When the (110) Ti5Co4Cu surface [P4/mmm] (film 4.1 angstroms in thickness) is calculated with PBEsol, the electron work function is 4.12 eV.
We ran HSE06 on the (10-10) Sc2Zn3Al surface [P63/mmc] (film 4.5 angstroms in thickness) and found that its near-Fermi-level density of states (DOS, window half-width ≈ 0.2 eV) is 0.749 states/eV per atom.
When a C atom occupying a N lattice site (C_{N}) in Hf2InN [R-3m] (1 out of 7) is calculated with r2SCAN, the a is 3.230 Å, the unit cell dimension c is 22.37 Å, the average nearest-neighbor distance at the 6-coordinate dopant site is 2.255 Å and the lattice volume change on a per-atom basis is 0.526 %.
We ran r2SCAN on Hf2Pt2AlSb [I-42d] and found that its elastic constant C33 is 231.4 GPa, its elastic constant C44 is 81.72 GPa, its Poisson's ratio (Voigt–Reuss–Hill average) is 0.298, its longitudinal sound speed in the polycrystalline material is 4.534 km/s, its transverse wave speed c_T in a polycrystalline solid is 2.433 km/s and its Debye temperature Θ_D from the average sound velocity is 296.0 K.